DFT results

Q: What does DFT-PBE give for an atomically thin sheet of SnPt3S2Se6 (uniaxial Δa/a0 = -0.8%, with a the shortest lattice vector)?
A: The lattice parameter along the a axis is 3.698 Å, the b-axis length is 12.90 Å, the average distance from each atom to its closest neighbor is 2.489 Å, the geometric thickness (center to center of the outermost atoms) is 3.113 Å, the minimum distance from Se to its nearest neighbors is 2.524 Å and the longest Se bond length in the first coordination shell is 2.729 Å.

Task: estimate the PBE0 result for B2 rubidium bromide.
Answer: calculated energy gap 5.72 eV
Measurements on RbBr (rocksalt, Fm-3m) find a band gap of 7.4 eV.

Task: estimate the DFT-r2SCAN result for GST124 (GeSb2Te4) in I-4m2 (under 0.5 GPa pressure).
Answer: lattice parameter along the a axis 6.059 Å, length of lattice vector c 11.99 Å, crystal density 6.237 g/cc, average distance from each atom to its closest neighbor 2.996 Å, minimum distance from Te to its nearest neighbors 2.950 Å and longest Te bond length in the first coordination shell 3.044 Å
In experiments on GeSb2Te4 (stable, layered, R-3m) at ambient pressure, the density is 6.467 g/cm³ (calculated from lattice parameters).

Q: What does DFT-PBE give for RuCS in Pmn21?
A: The near-Fermi-level density of states (DOS, window half-width ≈ 0.2 eV) is 0.218 states/eV per atom.

Task: estimate the DFT-PBE result for rock-salt rubidium iodide.
Answer: static dielectric constant κ 5.7
Experiment gives it a static permittivity of 4.94 (rock salt).

Task: estimate the SCAN result for Pb2TiSnO6 in P4/mmm.
Answer: mean atomic volume 12.8 Å^3/atom

Task: estimate the PBE+D3(BJ) result for HfTiTe4 in P-3m1 ([11-20] axis strained uniaxially by -0.5%).
Answer: average strain perpendicular to the loading direction 0.107 %

Q: What does DFT-r2SCAN give for Pb4SiC3 in P3m1 (remark: doubtful: it includes the strain energy of another functional's geometry)?
A: The formation enthalpy is 1.20 eV/atom.

Task: estimate the DFT-PBE result for GeSi7 in R3 (+2.4% biaxial strain in the (0001) plane, other dimensions held).
Answer: near-Fermi-level density of states (DOS, window half-width ≈ 0.2 eV) 0.086 states/eV per atom

Q: What does Stillinger-Weber (force field) give for zinc-blende ZnS (+4.5% [110]/[001] shear strain)?
A: The lowest Γ-point phonon frequency excluding acoustic modes (imaginary reported as negative) is 468.8 cm^-1.

Task: estimate the DFT-PBE result for an atomically thin sheet of AgP2BiSe6 (in-plane εxx = εyy = -3%).
Answer: average distance from each atom to its closest neighbor 2.333 Å, geometric thickness (center to center of the outermost atoms) 3.670 Å, minimum distance from Se to its nearest neighbors 2.199 Å and longest Se bond length in the first coordination shell 2.213 Å

Task: estimate the DFT-PBE result for CoPtNi6Si4 in Pm.
Answer: minimum distance from Co to its nearest neighbors 2.325 Å and longest Co bond length in the first coordination shell 2.833 Å

Q: What does PET-MAD-S 1.6 (machine-learned potential) give for SnSiO4 in Cmmm (-1.5% biaxial strain parallel to (001), zero out-of-plane strain)?
A: The lowest Γ-point phonon frequency excluding acoustic modes (imaginary reported as negative) is 134.7 cm^-1.

Q: What does WC give for InGa3Al2P6 in P3m1?
A: The formation enthalpy is -0.40 eV/atom.

Q: What does DFT-r2SCAN give for SnSi5Ge6 in Pm ([100] axis strained uniaxially by +1.6%)?
A: The lattice parameter along the a axis is 7.019 Å, the b-axis length is 3.970 Å, the length of lattice vector c is 9.745 Å, the crystal density is 4.250 g/cc, the average distance from each atom to its closest neighbor is 2.416 Å and the minimum distance from Si to its nearest neighbors is 2.376 Å.

Task: estimate the SCAN result for MnCoS in P-43m.
Answer: near-Fermi-level density of states (DOS, window half-width ≈ 0.4 eV) 0.585 states/eV per atom, spin polarisation of the electronic states near the Fermi level 42.34 % and highest spin moment of any atom 3.712 μB

Task: estimate the PET-OMat-S (machine-learned potential) result for Zn6STe5 in Cm.
Answer: mean atomic volume 27.9 Å^3/atom

Task: estimate the TPSS result for Sr2SbNbO6 in Pmm2.
Answer: mean atomic volume 16.4 Å^3/atom

Task: estimate the MACE-MPA-0 (machine-learned potential) result for cobalt monogermanide (CoGe) in P63/mmc.
Answer: mean atomic volume 16.7 Å^3/atom

Q: What does DFT-PBE give for Mo4Mn2Ru7 in R-3m?
A: The highest spin moment of any atom is 3.610 μB.

Q: What does PET-OMAD-S (machine-learned potential) give for Al2PN in P-4m2 (remark: without LO-TO splitting)?
A: The top zone-centre optical mode is 534 cm^-1.

Q: What does GLLB-SC give for HfSn3O8 in Pmmm (+2.25% [100]/[001] shear strain)?
A: The CBM effective mass is 0.31 mₑ.

Task: estimate the revPBE+SOC result for HfWN2 in P-6m2.
Answer: near-Fermi-level density of states (DOS, window half-width ≈ 0.2 eV) 0.184 states/eV per atom and mean magnitude of the group velocity on the Fermi surface 2.542 10⁵ m/s

Q: What does DFT-PBE give for TiAgAl2 in P4/mmm (under 1.5 GPa pressure)?
A: The lattice parameter along the a axis is 4.101 Å, the length of lattice vector c is 3.815 Å, the crystal density is 5.426 g/cc, the average distance from each atom to its closest neighbor is 2.801 Å, the minimum distance from Ti to its nearest neighbors is 2.801 Å and the longest Ti bond length in the first coordination shell is 2.900 Å.